Simulation summary

Formula, Space group, Functional, Result, measured
A15 SnV3, -, PBE0, spin magnetic moment of V 1.99 μ_B, -
cubic trivanadium silicide, -, GGA-PBE, spin magnetic moment of V 0.00 μ_B, -
corundum-type divanadium trioxide, "R-3c, rhombohedral", AM05, spin magnetic moment of V 0.80 μ_B, ordered moment 1.2 μB (for V)
D022 vanadium trialuminide, -, revPBE, spin magnetic moment of V 0.00 μ_B, -
cubic V4GaSe8, -, revPBE, spin magnetic moment of V 1.20 μ_B, -
D022 Ni3V, "I4/mmm, tetragonal", rVV10, spin magnetic moment of V 0.00 μ_B; spin magnetic moment of Ni 0.00 μ_B, -
BaV6O11, P63/mmc, RPBE, spin magnetic moment of V 1.35 μ_B, -
α-VIr, Cmmm, optB88-vdW, spin magnetic moment of V 0.00 μ_B, -